First-principles data

InAgGeO₄ [I4̄], neutral Ge-site vacancy, 28-atom host supercell, chemical potentials taken from the elemental phases; SOGGA11 (remark: doubtful: it includes the strain energy of another functional's geometry); energy of formation 7.27 eV
GaIrFe [P6̄2m], neutral O interstitial defect, 27-atom host supercell, chemical potentials taken from the elemental phases; SCAN+rVV10 (remark: doubtful: it includes the strain energy of another functional's geometry); energy of formation -0.49 eV
Pd₃CdO₄ [Pm3̄n], neutral Pd-site vacancy, 32-atom host supercell, chemical potentials taken from the elemental phases; PET-OMat-S (machine-learned potential); energy of formation 0.87 eV
CuLaBaO₄ [I4mm], neutral O-site vacancy (next to 1 Cu and 1 La), 35-atom host supercell, chemical potentials taken from the elemental phases; DFT-PBEsol; energy of formation 2.27 eV
GaCrInF₆ [C2], neutral In self-interstitial, 27-atom host supercell, chemical potentials taken from the elemental phases; r2SCAN+rVV10 (remark: doubtful: it includes the strain energy of another functional's geometry); energy of formation 0.60 eV
CoFe₁₅ [Pm3̄m], neutral Fe-site vacancy (site 3 of 4), 32-atom simulation cell, Co-rich chemical potentials; MACE-MPA-0 (machine-learned potential); energy of formation 2.22 eV
AgScSrSeTe₂ [Cmcm], neutral Ag antisite on the Se site, 36-atom host supercell, chemical potentials taken from the elemental phases; SCAN+rVV10 (remark: doubtful: it includes the strain energy of another functional's geometry); energy of formation 3.39 eV
Pd₆TaTe [P4/mmm], neutral Pd-site vacancy (next to 8 Pd and 4 Te), 32-atom host supercell, chemical potentials taken from the elemental phases; SevenNet-l3i5 (machine-learned potential); energy of formation 0.62 eV
Fe₃Ta₂Ti [P4/mmm], neutral Ti-site vacancy, 24-atom host supercell, chemical potentials taken from the elemental phases; DFT-r2SCAN (remark: doubtful); energy of formation 4.30 eV
ZrSnPt3Se10 [P3m1], neutral Pt vacancy (site 2 of 3), 45-atom cell, from the pure elements; rMS-RPBEl (remark: doubtful: it includes the strain energy of another functional's geometry); energy of formation 3.63 eV
Zn₃Pt₄ScSr₂ [P4̄m2], neutral Zn antisite on the Sc site, 40-atom host supercell, chemical potentials taken from the elemental phases; DFT-r2SCAN; energy of formation 0.91 eV
W₂VNb [F4̄3m], neutral Nb antisite on the W site (next to 4 V and 4 W), 32-atom host supercell, chemical potentials taken from the elemental phases; DFT-PBEsol; energy of formation 0.30 eV